r2SCAN+rVV10//rev-vdW-DF2 predicts that the reaction SiICH₃* → SiCH₃* + I* on Si-terminated ZrSi₂(021) (axes c < a < b) (remark: not checked against measurements) has a ΔE of reaction with adsorbates at infinite separation of -0.98 eV.

DFT-r2SCAN predicts that Ge on Ga's site next to N on O's site in beta-Ga2O3 (space group C2/m) (charge 0, at a 4-fold site of Ga and a 4-fold site of O, Cs symmetry, atom: the defect's N, with 1 Ge and 3 Ga as neighbours) has a highest local vibrational mode (LVM) frequency with only this atom allowed to move of 818 cm^-1, an Einstein-oscillator wavenumber ν̃_E for one atom vibrating along its second-stiffest axis in an otherwise rigid lattice of 579 cm^-1 and a lowest vibrational wavenumber from the single-atom partial Hessian (all other atoms frozen) of 533 cm^-1.

r2SCAN ΔSCF on r2SCAN+rVV10 geometries predicts that a surface O atom (bonded to 2 H and Al; donating an H bond to Cl, donating an H bond to O; level with the adsorbate-free surface's top heavy atom) beside intact adsorbed BCl3 on AlN(10-10), with one OH on each top Al and one H on each top N (coverage 1.08 per nm²) (remark: its lab check passed, but had no case like this; the surface is metastable, as it has a lower form; a bond of the surface opens) has a binding energy Eb of the oxygen 1s level with respect to the vacuum level of the surface without adsorbates (calibrated to one measured line) of 538.71 eV.

ωB97X-D3(BJ) gives the proton-transfer transition state of the gas-phase ligand exchange Ti(CH₃)Cl₃ + (CH₃)₃CNH₂ → Ti((CH₃)₃CNH)Cl₃ + CH₄ (on the singlet potential energy surface) a forming H–C bond length of 1.42 Å and a H–C Mayer bond order (forming bond) of 0.44.

transition-state theory on r2SCAN+rVV10 predicts that a single Ru adatom on two layers of pseudomorphic Rh on Cu(111) (remark: not checked against measurements; a lower site may have been missed; the adatom is metastable, as it's lower once it enters or rearranges the surface; a lower route may have been missed; the adatom is partly embedded, or the surface buckles under it; probably depends on the cell's size; functionals disagree on its spin; the slab's magnetism may be an artefact; the added element's arrangement is assumed; the prefactor is assumed, and may be tenfold off) has an adatom hop rate per path along the easy diffusion direction at 25 °C of 9.5e+07 s⁻¹, an adatom hop rate per path along the easy diffusion direction at 100 °C of 1.1e+09 s⁻¹, an adatom hop rate per path along the easy diffusion direction at 250 °C of 2e+10 s⁻¹ and an adatom hop rate per path along the easy diffusion direction at 400 °C of 1e+11 s⁻¹.

LAK on r2SCAN geometries predicts that an In atom (bonded to 6 O; to 5 O without the defect; 2.98 Å from the defect) at interstitial H (charge -1; as a hydroxyl; nearest metals In at 2.3 Å, In at 2.6 Å, In at 2.7 Å, In at 2.9 Å and In at 3.0 Å) in amorphous In2O3 (remark: such values missed their lab check, which had only other elements; a learned potential made the glass; metals trap two of the electrons, and in HSE06 such forms are almost never as stable as charge +1; includes a lasting rearrangement of the glass; the sign means little, as η is near 1) has a ¹¹⁵In nuclear quadrupole coupling constant (C_Q) of -138 MHz.

r2SCAN+rVV10 gives the band of the antisymmetric Mo-F stretch of F bonded to Mo (the higher in wavenumber of 2 such; one mode per cell) at the reacting site after the step MoF6 → MoF5* + F* on bare Ir(111) surface (cell area 1.0 nm²) (remark: not checked against measurements; the product may have lower forms) a surface-normal component of the infrared intensity per cell of 12 km/mol.

PBEsol ΔSCF on r2SCAN geometries gives a vacancy of O next to a vacancy of O in alpha-quartz GeO2 (space group P3121) (charge 0, atom: O with 2 Ge at 1.74 to 1.77 Å, 2.8 Å from the defect) (remark: such values missed their lab check) a change in oxygen 1s binding energy from its perfect-crystal value of -0.31 eV.

r2SCAN+rVV10 predicts that the reaction Zr(C2H5)2* + F* + Zn(C2H5)2(g) → Zr(C2H5)3* + ZnF(C2H5)(g) at a top Zr atom (originally bonded to 6 F) on β-phase ZrF₄(1̄11) (1.80 nm² surface cell) (remark: not checked against measurements) has a ΔE_uptake of the ligand of 2.01 eV.

DFT-HSE06 predicts that zirconium-site silver in ordered Hf₀.₅Zr₀.₅O₂ (space group Cmmm) has a highest stable charge state of 1 e and a minimum stable charge state of -3 e.

DFT-r2SCAN predicts that an In atom (with a share of the trapped electrons; neighbours O at 2.12, 2.32, 2.41, 2.41, 2.53 and 2.64 Å; nearest metal In at 2.87 Å; 2.83 Å from the defect) at interstitial H (charge -1; as a hydroxyl; nearest metals In at 2.5 Å, In at 2.5 Å, Zn at 2.5 Å, In at 2.8 Å and In at 3.0 Å) in amorphous In-Ga-Zn-O (In:Ga:Zn = 4:1:1) (remark: a learned potential made the glass; metals trap two of the electrons, and in HSE06 such forms are almost never as stable as charge +1; includes a lasting rearrangement of the glass) has a s-electron gain inside the atomic sphere vs. the same atom with no defect of 0.12.

optB88-vdW//rev-vdW-DF2 gives the reaction Rh(C2H4)2(Cp)* → Rh(C2H4)(Cp)* + C2H4* on Rh(211) precovered with 11.2 H per nm² (surface cell area 1.78 nm²) (remark: the same calculation in rev-vdW-DF2 missed its lab check on clean surfaces' barriers; an adsorbate's ring lies on the surface, and has nearly left its metal; an adsorbed state may be short-lived; further bonds break past the saddle) an Ea from the adsorbed reactant of 0.00 eV.

DFT-HSE06 gives carbon-site sulfur neighboring a vacancy on the carbon sublattice in 4H-SiC (space group P6₃mc) (4H polytype, charge +1, spin 1/2, on the hexagonal site of C and the quasi-cubic site of C, about Cs symmetry, nucleus: S with 4 Si at 2.15 to 2.44 Å, part of the defect, 3.48 Å from the atom with the most spin) (remark: the isotropic part lacks core polarization) an isotropic ³³S hyperfine constant of -7.70 MHz and a b(³³S) [A∥ = a + 2b] of -0.35 MHz.

RPBE on r2SCAN+rVV10 geometries gives a shorted metal-ferroelectric-metal structure of Pca2_1 Hf₀.₅Zr₀.₅O₂(001) with O-terminated IrO₂(100) as top and bottom electrodes (8 cation planes thick, ordered alloy, rutile IrO2 strained to fit the film, abrupt single-domain model, polarization counted from cubic fluorite, with 1/2 O removed and 1/2 F added for each outermost cation at its top interface, polarized toward the top interface) (remark: the same calculation in HSE06 missed its lab check; an electrode reconstructed; the film became distorted at an interface) an electron SBH at the interface on the tail side of the polarization vector of 3.27 eV, a φBn at the interface where P points from the film into the electrode of 1.65 eV, a hole barrier Φh at the interface with negative bound polarization charge of 0.88 eV and a hole SBH at the interface on the head side of the polarization vector of 2.50 eV.

r2SCAN+rVV10//rev-vdW-DF2 predicts that adsorbed CH₃CH(CH₃)OH on Mo(110) with preadsorbed C₆H₆ at 1.7 per nm² (surface cell area 1.75 nm²) (remark: the same calculation in rev-vdW-DF2 missed its lab check on clean surfaces) has an adsorption energy E_ads (negative = bound) of -0.97 eV.

r2SCAN with a full core hole predicts that an O atom (neighbours Zn at 1.89 Å (which has 3 O), Zn at 2.07 Å (4 O), In at 2.17 Å (6 O), In at 2.26 Å (5 O); 2.56 Å from the defect) at an O vacancy (charge +2; the missing O was bonded to 1 In and 3 Zn; nearest metals Zn at 2.2 Å, Zn at 2.2 Å, In at 2.6 Å, Zn at 2.6 Å and Zn at 3.5 Å) in amorphous In-Zn oxide (In:Zn = 1:3) (1 eV broadening, energy scale calibrated to ZnO's measured peak) (remark: such values missed their lab check; a learned potential made the glass) has a rising-edge energy at 0.25 Mb in the O K-edge absorption spectrum of 531.64 eV, an intensity-weighted mean energy of the O K-edge absorption (528–548 eV) of 538.32 eV, an O K-edge XANES peak energy (peak 1 of 3) of 533.4 eV, a hν at the 2nd of 3 O K-edge absorption maxima of 538.2 eV and a position of the 3rd of 3 oxygen K-edge X-ray absorption peaks of 543.9 eV.

HSE06 ΔSCF on r2SCAN+rVV10 geometries predicts that a surface Zn atom (bonded to 2 O and 3 F; 2.5 Å below the adsorbate-free surface's top heavy atom) beside reacted InMe3 (split into C2H6In (on F and O) and CH3 (on Zn)) on wurtzite ZnO(101̄0) bearing 11.9 F per nm² after fluorination (areal coverage of 0.75 per square nanometer) (remark: its lab check passed, but had no case like this; the surface is metastable, as it has a lower form; its calibration, in a metal, may not carry over; other products may be lower) has a binding energy Eb of the zinc 2p3/2 level with respect to the vacuum level of the surface without adsorbates (calibrated to one measured line) of 1028.70 eV.

RPBE gives a 4-atom Co cluster on bare IrO2(110) (lowest form found, unreacted with the surface) (remark: the same calculation in r2SCAN+rVV10 missed its lab check; may include a change of the surface itself; rests on an intact structure that is metastable against reacting with the surface; the thin slab distorts) an adatom detachment energy (one atom, final state an isolated adatom) of 0.84 eV.

PBEsol ΔSCF on r2SCAN+rVV10 geometries predicts that a C atom (in C9H24N3Zr; bonded to 3 H and N; one of 3 alike) of the adsorbed product of the step N-H* + Zr(NEtMe)4 → N-Zr(NEtMe)3* + HNEtMe on β-Si₃N₄ (0001) facet functionalized with NH₂ at 6.0/nm² and NH at 6.0/nm² (areal coverage of 0.67 per square nanometer) (remark: its lab check passed, but had no case like this; the product may have lower forms) has a binding energy Eb of the carbon 1s level with respect to the vacuum level of the surface without adsorbates (calibrated to one measured line) of 289.16 eV.

PBEsol + non-self-consistent spin-orbit coupling on rescaled r2SCAN geometries gives a free-standing 0.44 nm diameter [10-10] nanowire of Pt2Al3 (space group P-3m1) (7 atoms per repeat, as Al4Pt3) (remark: partly reconstructed from the ideal cut) a Fermi-level density of states D(EF) after broadening (EF lying in the energy gap) of 0.0438 states/(eV atom).

optB88-vdW//rev-vdW-DF2 predicts that the reaction AlH2I* → AlHI* + H* on Al-terminated Ni2Al3(10-11) (remark: the same calculation in rev-vdW-DF2 missed its lab check) has an Ea from the adsorbed reactant of 0.56 eV and an Ea,app (from the gas-phase reactant) of -1.99 eV.

LAK on r2SCAN geometries gives an O atom (bonded to 2 In, 1 Ga and 1 Zn; 2.83 Å from the defect) at interstitial H (charge -1; as H on metal; nearest metals Zn at 1.6 Å, Zn at 1.8 Å, In at 2.6 Å, Ga at 3.1 Å and Ga at 3.4 Å) in amorphous In-Ga-Zn-O (In:Ga:Zn = 2:3:1) (remark: such values missed their lab check; a learned potential made the glass; usually not the lowest form at this charge; includes a lasting rearrangement of the glass) a ¹⁷O QCC (C_Q) of -1.74 MHz.

r2SCAN+rVV10 predicts that a ferroelectric o-phase (Pca21) Hf₀.₅Zr₀.₅O₂ (111) layer between two grounded Ru (0001) contacts (6 cation planes thick, ordered alloy, hcp Ru strained to fit the film, single domain, polarization counted from cubic fluorite, with Ga in place of all the outermost cations and 1/2 O removed for each outermost cation at its top interface, polarized toward the top interface) (remark: not checked against measurements; an interface reacted) has a Φn(top interface) − Φn(stoichiometric top interface) of 0.68 eV.

r2SCAN+rVV10 predicts that the etch reaction LaF3(s) + Htfac(g) → LaF2(tfac)(g) + HF(g) (tfac = trifluoroacetylacetonate) of LaF₃(s) (space group P-3c1) has an overall reaction energy per removed atom of 4.15 eV.